Simulation summary

At the HLE16 level, the (001) surface of LiAlH4 (I41/a) (7.8 Å film) shows an electron affinity (EA) of 2.4 eV. At the HSE level, the (110) surface of chalcopyrite CuGaSe2 (I-42d) (7.9 Å film) shows an electron affinity (EA) of 3.7 eV. Measurements on CuGaSe2 (I-42d) find an electron affinity of 4 eV. At the WC level, a (10-11) slab of O2 Si1 (slab thickness of about 14 Å) shows an electron affinity (EA) of 4.4 eV. At the DFT-LDA level, a Cs2 F6 Rb1 Sc1(110) slab (#225) (t_film = 9.9 Å) shows an electron affinity (EA) of 1.5 eV.